{"compound": "perovskite CaZrS3", "space_group": "Pnma", "method": "HSE06", "calculated bandgap energy [eV]": 2.03}
{"compound": "Sr3Pt2", "space_group": "R-3", "method": "r²SCAN+rVV10", "transport spin polarisation Pt (negative for minority spin) [%]": 0.00, "root-mean-square band velocity at EF [10⁵ m/s]": 3.57, "lowest plasma frequency ωp along any direction [eV]": 1.91, "bulk resistivity times mean free path, ρ0λ [10⁻¹⁶ Ω m²]": 41.6, "resistivity times electron mean free path along the axis where the product is smallest [10⁻¹⁶ Ω m²]": 32.8, "product of bulk resistivity and mean free path along the least favourable axis [10⁻¹⁶ Ω m²]": 48.1}
{"compound": "Hf6CN2", "space_group": "P-31m", "system": "(2-1-12) surface", "method": "r2SCAN", "surface energy [J/m^2]": 2.05}
{"compound": "BiAsTe3", "space_group": "R3m", "method": "HSE06+D3", "calculated smallest direct gap [eV]": 0.51, "density ρ [g/cm3]": 7.63, "energy above the convex hull of competing phases [meV per atom]": 28}
{"compound": "BeSnSb2", "space_group": "I-42d", "method": "r²SCAN+rVV10 with the gap of HSE06, with independent particles", "extinction coefficient k of the film at 193 nm": 2.46, "Re(ñ) of the film at 193 nm": 1.10}
{"compound": "GaVO4", "space_group": "Cmcm", "system": "temperature: 300", "method": "Boltzmann equation in r²SCAN+U", "κl,avg (300 K, phonon BTE, r2SCAN+U) [W m-1 K-1]": 12.79, "lattice thermal conductivity along the least conductive direction at room temperature (r2SCAN+U) [W m-1 K-1]": 10.9, "κL,max/κL,min at room temperature from the r²SCAN+U phonon BTE": 1.41, "r2SCAN+U BTE mode-averaged phonon linewidth normalized by frequency at room temperature [%]": 1.66, "proportion of κ_lat due to intermode phonon tunnelling at room temperature (Boltzmann transport, r²SCAN+U) [%]": 2.75}
{"compound": "Ag3BO3", "space_group": "R-3c", "system": "(01-12) slab", "method": "r²SCAN+rVV10", "surface energy [J/m^2]": 0.63}
{"compound": "barium scandium tungsten oxide Ba3Sc2WO9", "space_group": "P-3m1", "method": "r²SCANh", "ε_inf": 4.34, "frequency of the softest optical mode at the Brillouin-zone center [cm-1]": 98, "wavenumber of the highest vibrational mode at the Brillouin zone center with TO–LO splitting [cm-1]": 832}
{"compound": "VOF", "space_group": "Pmn21", "method": "r²SCAN+U", "enthalpy of formation [eV per atom]": -2.84}
{"compound": "cesium chromium telluride CsCr2Te4", "space_group": "P2/m", "method": "r2SCAN", "rigidity modulus [GPa]": 12, "Young's modulus E [GPa]": 31}
{"compound": "Cs2CdSnTe4", "space_group": "I-42m", "system": "(110) surface", "method": "r2SCAN", "surface energy [J/m^2]": 0.16}
{"compound": "PdAu3", "space_group": "I4/mmm", "method": "r²SCAN+rVV10", "rigidity modulus [GPa]": 32, "Young's modulus E [GPa]": 91}